Computed values

GeSe₂ in non-crystalline form, reaction Se-Se + H2S → Se-SH + H-Se of one molecule with one Se-Se bond, bond length 2.35 Å at one typical site, Se under attack bonded to 1 Se and 1 Ge, leaving Se to 1 Se and 1 Ge, inclined 94° to the bond; r²SCAN+rVV10 (remark: a learned potential made the glass); ZPVE contribution to the reactant-complex energy (w.r.t. the infinitely separated molecule and glass) 0.04 eV; zero-point contribution to the energy of reaction (referenced to the isolated molecule and pristine glass) 0.05 eV
amorphous CaMgSi2O6, reaction Ca-O + NH3 → Ca-NH2 + H-O of one molecule with one Ca-O bond, at one 2.31 Å bond picked for a low transition state and for a low product, with the attacked Ca bonded to 6 O, and the leaving O to 1 Si and 2 Ca at angles of 108° and 132° to the bond; r²SCAN+rVV10 (remark: a learned potential made the glass; other bonds change too); ZPVE contribution to the reactant-complex energy (w.r.t. the infinitely separated molecule and glass) 0.15 eV
hydrogenated amorphous silicon-carbon alloy (a-SiC:H) with 42 at.% H (model composition Si₄₀C₄₄H₆₀), reaction Si-C + H2S → Si-SH + H-C of one molecule with one Si-C bond, one representative site: d(Si–C) = 1.9 Å, attacked Si neighbors 4 C, leaving C neighbors 2 H + 2 Si, ∠Si–C–X = 106°, 108°, 109° from this bond; r²SCAN+rVV10 (remark: the glass is a bond-switching model); ZPVE contribution to the reactant-complex energy (w.r.t. the infinitely separated molecule and glass) 0.11 eV; zero-point contribution to the energy of reaction (referenced to the isolated molecule and pristine glass) 0.22 eV
amorphous Si₄₂C₁₀O₆₄ cell representing H-free SiOC with 9 at.% C, reaction Si-O + H2S → Si-SH + H-O of one molecule with one Si-O bond, attack at the Si of one SiO3C1 unit, 1.68 Å bond picked for low saddle-point energy, leaving O shared by 2 Si with a bridging angle of 125°; r²SCAN+rVV10 (remark: the glass is a bond-switching model); ZPVE contribution to the reactant-complex energy (w.r.t. the infinitely separated molecule and glass) 0.04 eV; zero-point energy correction to the transition-state energy relative to the free gas and the empty glass -0.01 eV; zero-point contribution to the energy of reaction (referenced to the isolated molecule and pristine glass) 0.15 eV
AlN in non-crystalline form, reaction Al-N + H2S → Al-SH + H-N of one molecule with one Al-N bond, one reaction site selected for a low transition state, bond length 1.84 Å, 4 N on the attacked Al, 4 Al on the leaving N, angles to that bond at N of 87°, 119° and 125°; r²SCAN+rVV10 (remark: a learned potential made the glass; other bonds change too); ZPVE contribution to the reactant-complex energy (w.r.t. the infinitely separated molecule and glass) 0.15 eV
As₂Se₃ in non-crystalline form, reaction Se-Se + H2 → Se-H + H-Se of one molecule with one Se-Se bond, bond length 2.37 Å at one typical site, Se under attack bonded to 1 Se and 1 As, leaving Se to 1 Se and 1 As, inclined 101° to the bond; r²SCAN+rVV10 (remark: a learned potential made the glass); ZPVE contribution to the reactant-complex energy (w.r.t. the infinitely separated molecule and glass) 0.08 eV; zero-point contribution to the energy of reaction (referenced to the isolated molecule and pristine glass) 0.11 eV
Si₄O₅N₂ in non-crystalline form, reaction Si-N + H2 → Si-H + H-N of one molecule with one Si-N bond, attack at Si bearing 1 O and 3 N, one 1.71 Å bond chosen as representative, leaving N attached to 3 Si with its other bonds 113° and 119° from it; r²SCAN+rVV10 (remark: a learned potential made the glass); ZPVE contribution to the reactant-complex energy (w.r.t. the infinitely separated molecule and glass) 0.07 eV
ZnSnO₃ in non-crystalline form, reaction Zn-O + H2 → Zn-H + H-O of one molecule with one Zn-O bond, one typical site, d(Zn–O) = 2.07 Å, ∠Zn–O–X = 80°, 109° and 125° to this bond, attacked Zn coordination 4 O, leaving O coordination 3 Zn + 1 Sn; r²SCAN+rVV10 (remark: a learned potential made the glass; other bonds change too; the energy may include a settling of the glass); ZPVE contribution to the reactant-complex energy (w.r.t. the infinitely separated molecule and glass) 0.18 eV
amorphous LaAlO3, reaction La-O + H2 → La-H + H-O of one molecule with one La-O bond, at one 2.64 Å bond picked as typical, with the attacked La bonded to 7 O, and the leaving O to 2 Al and 1 La at angles of 92° and 113° to the bond; r²SCAN+rVV10 (remark: a learned potential made the glass; other bonds change too); ZPVE contribution to the reactant-complex energy (w.r.t. the infinitely separated molecule and glass) 0.14 eV
Ga₂O₃ in non-crystalline form, reaction Ga-O + H2 → Ga-H + H-O of one molecule with one Ga-O bond, for cleavage of one 1.79 Å bond selected for a low transition-state energy, where the attacked Ga has 4 O neighbors and the departing O has 2 Ga neighbors, with an Ga–O–Ga angle of 103°; r²SCAN+rVV10 (remark: a learned potential made the glass; other bonds change too; includes a lasting rearrangement of the glass); ZPVE contribution to the reactant-complex energy (w.r.t. the infinitely separated molecule and glass) 0.06 eV
Si₅₂N₅₆H₁₆ supercell representing Si-rich amorphous SiN:H with 13 at% H, reaction Si-H + NH3 → Si-NH2 + H2 of one molecule with one Si-H bond, attacked site SiH_1N_2Si_1, representative 1.49 Å bond, leaving H bound to 1 Si; r²SCAN+rVV10 (remark: the glass is a bond-switching model); ZPVE contribution to the reactant-complex energy (w.r.t. the infinitely separated molecule and glass) 0.15 eV; zero-point energy correction to the energy of reaction (from the gas-phase molecule and the empty glass, with the by-product released as free gas) -0.15 eV
amorphous SrTiO3, reaction Ti-O + H2 → Ti-H + H-O of one molecule with one Ti-O bond, at one 1.79 Å bond picked for a low transition state, with the attacked Ti bonded to 5 O, and the leaving O to 1 Ti and 3 Sr at angles of 108°, 119° and 131° to the bond; r²SCAN+rVV10 (remark: a learned potential made the glass; other bonds change too); ZPVE contribution to the reactant-complex energy (w.r.t. the infinitely separated molecule and glass) 0.19 eV